With r2SCAN meta-GGA, we obtain for a Ga atom (bonded to 5 O; to 4 O without the defect; 2.51 Å from the defect) at interstitial H (charge -1; as a hydroxyl; nearest metals Ga at 2.5 Å, Ga at 2.5 Å, Ga at 2.5 Å, Ga at 2.6 Å and In at 2.8 Å) in amorphous In-Ga oxide (In:Ga = 1:2) (remark: such values missed their lab check; a learned potential made the glass; metals trap two of the electrons, and in HSE06 such forms are almost never as stable as charge +1; includes a lasting rearrangement of the glass) a ⁷¹Ga quadrupole coupling constant (C_Q) of 22.0 MHz and an asymmetry parameter η of the electric field gradient tensor of 0.61.
Calculations on interstitial O in amorphous Ga-Zn-O with an Ga/Zn atomic ratio of 5/1 (where, in charge state 0, a peroxide bond joins an O lying 2.00 Å from Ga and 2.32 Å from Zn to an O lying 1.89 and 1.93 Å from two Ga atoms) with HSE06 hybrid DFT (remark: a learned potential made the glass; not checked against measurements, and a related check on crystals missed; a single hole may be bound too weakly; one site in one model) yield an effective correlation energy U of -0.47 eV.
With r2SCAN+rVV10, we obtain for (001)-oriented polar orthorhombic Hf0.5Zr0.5O2 (space group Pca2_1) between short-circuited (110)-oriented molybdenum electrodes (N = 8 cation planes, ordered solid solution, bcc Mo coherently strained to the film, abrupt single-domain slab, polarization measured from cubic Fm-3m fluorite, P along bottom→top, one O atom inserted between cation planes 4 and 5 from the bottom, one O per 79 Å² in-plane, neutral cell, planes indexed from the interface the polarization points away from) (remark: not checked against measurements) a DOS at the Fermi level in cation layer 1 of 0.097 per eV per cation, a DOS at the Fermi level in cation layer 2 of 0.0058 per eV per cation, a DOS at the Fermi level in cation layer 3 of 0.00033 per eV per cation, a DOS at the Fermi level in cation layer 4 of 2.8e-05 per eV per cation, a DOS at the Fermi level in cation layer 5 of 5.7e-05 per eV per cation and a DOS at the Fermi level in cation layer 6 of 0.00070 per eV per cation.
Calculations on a vacancy of Sc in cubic Sc2O3 (Ia-3) (on the Sc site with 6 O neighbours at a mean 2.12 Å, net spin 0 μB at charge -1 and 1 μB at charge -2, in a metastable form at charge -2) with HISS (remark: one charge is never the lowest (negative U); a lower electronic state was found; the carrier changes its orbital on the way; one vibration describes it poorly; such barriers missed their lab check, and real ones can be far lower) yield a Marcus activation energy for electron capture by the defect in charge state -1 of 0.00 eV, a height of the crossing point above the initial-state minimum in the configuration coordinate diagram, hole capture at q = -2 of 0.53 eV and a Marcus hole-capture barrier, q = -2 of 0.13 eV.
With rev-vdW-DF2//r2SCAN+rVV10, we obtain for the reaction B(C2H5)3(g) → B(C2H5)2* + C2H5* (dissociative adsorption; B(C2H5)2 goes to the N rest atom and C2H5 to the Al adatom) at an adatom and the nearest rest atom (bare Al and bare N) on clean AlN(000-1)-2×2 with Al adatoms (1.00 nm² cell) (remark: not checked against measurements) a reactant adsorption energy (negative if bound) of -1.35 eV and an energy of the product relative to the separated reactants of -2.78 eV.
With DFT-LDA, we obtain for zinc blende Zn0.67Mg0.33O with Se on 4.17% of the anion sites (stress-free, one quasi-random Zn32Mg16O46Se2 cell) (remark: the same calculation in HSE06 missed its lab check) a computed energy gap (counting any defect levels) of 1.22 eV.
Calculations on the etch step HF(g) → F (on 1 Al) + H (on 1 O), with the surface's O-Al and O-Al parted (HF splitting its H-F bond, starting over Al and O) on amorphous Al2O3 with 7.2 × 10¹⁴ F atoms/cm² (1.11 nm² surface cell) with RPBE//r2SCAN+rVV10 (remark: not checked against measurements; one patch of a glass that a learned potential made; the surface is metastable, as it has a lower form) yield an E_ads of the reactant (negative if bound) of -0.62 eV and an E(product) − E(separated reactants) of -1.26 eV.
With HSE06 on r2SCAN geometries, we obtain for an In atom (bonded to 5 O; to 6 O without the defect; 2.55 Å from the defect) at an O vacancy holding one H (charge +1; as H on metal; the missing O was bonded to 2 In and 1 Zn; nearest metals Zn at 1.9 Å, In at 2.2 Å, In at 2.6 Å, Zn at 2.7 Å and In at 3.3 Å) in amorphous In-Zn mixed oxide with a molar In-to-Zn ratio of 5:1 (remark: such values missed their lab check, which had only other elements; a learned potential made the glass; includes a lasting rearrangement of the glass) a quadrupole coupling constant C_Q of ¹¹⁵In of -249 MHz.